Compound, Space group, System, Method, Remark, Result
ScNiAs, F-43m, -, HSE06 hybrid DFT, -, computed smallest direct gap 1.63 eV
HfPt2(110) surface, I4/mmm, -, r2SCAN meta-GGA, -, vacuum work function 4.45 eV
HgBeO2, P42/mmc, -, r2SCAN+rVV10, -, V/N 11.9 Å³ per atom
scheelite LiYF4, -, -, r2SCAN meta-GGA, -, self-trapping energy of the hole polaron 1.87 eV; depth of the in-gap state of the self-trapped hole 5.27 eV
K4NaAlO4, Pban, -, HSE06 hybrid DFT, -, computed band-gap energy 3.91 eV
La3Mg3Ni2Au, P-62m, -, r2SCAN meta-GGA, -, formation energy -0.38 eV/atom
BaIn2As2, P63/mmc, (10-10) surface, r2SCAN+rVV10, -, vacuum work function 3.22 eV
SrGeTeO6, P312, -, r2SCAN+rVV10, -, net magnetic moment μ 0.00 μB per atom
Cs2S, P-3m1, -, r2SCAN+rVV10, -, computed band-gap energy 2.25 eV
cubic antiperovskite Ca3SbN(211) surface, -, -, r2SCAN+rVV10, -, γ_surf 1.21 J/m2
Ce2BCN, Cmcm, -, r2SCAN+rVV10, -, formation energy -1.00 eV/atom
ZrBeSi(10-12) surface, P63/mmc, -, "PET-MAD (on structures that it relaxed, not DFT)", -, "MLIP activation barrier E_a for NH3 dissociation from the gas phase at MLIP-optimized geometries 0.00 eV; dissociation barrier of adsorbed NH3 (MLIP, on MLIP-relaxed structures) 0.69 eV"
LuMgIn, P-62m, -, GGA-PBE, -, net magnetic moment μ 0.00 μB per atom
KLaZrO4(001) surface, P-421m, -, r2SCAN meta-GGA, -, γ_surf 0.30 J/m2
"ZrO2: monoclinic ZrO2 with 1 C and 1 Y added, and 1 Zr removed, in charge state −1, structure be8027", -, -, r2SCAN meta-GGA, -, ΔE vs. initial structure -0.18 eV
ThCr2Si2-type LuIr2Si2(103) surface, -, -, r2SCAN+rVV10, -, γ_surf 2.19 J/m2
ZrTe5, Cmcm, -, GGA-PBE, -, formation energy -0.51 eV/atom
Cs3TlV2O6F2, P-3m1, -, "derived from our DFT code (HSE06), and from the study of self-trapping (r2SCAN, with the carrier's self-interaction removed)", -, computed E_g − STH level depth 2.25 eV
"NV defect (q = −1) in (+1, +1, 0)%-strained diamond with a single Si in a side position (0.7% of C as C-13, 10% of Si as Si-29)", -, -, "Our DFT code (PBE, 216 sites) and PyCCE", -, isotropic ¹³C HFCC at C1 123 MHz; nuclear-spin memory qubits per defect center 0.322; FID time T2* 2.60 µs; Hahn-echo coherence time T_2 1.42 ms
CsAlS2, C2/c, -, r2SCAN+rVV10, -, formation energy -1.56 eV/atom
Si–NH–Si(NH) dimer functionalized with HO– (left) and –NH2 (right) at −1% applied strain, -, -, "VASP (PBE, initial state)", -, O 1s CLS -0.47 eV; Si 2p binding energy shift of the right atom 0.59 eV
NaPa9, C2/m, -, r2SCAN meta-GGA, -, V/N 25.1 Å³ per atom
ScAu2Sn, Fm-3m, -, r2SCAN meta-GGA, -, V/N 19.6 Å³ per atom
Li11Ta3O12F2, C2/m, interstitial H atom, a hydrogen-like model (on r2SCAN+rVV10's band mass), a hydrogen-like estimate, "interstitial H donor level below the CBM (HSE06) 0.02 eV; HSE06 ionization energy of the deepest defect level, measured from the nearer band edge 0.02 eV"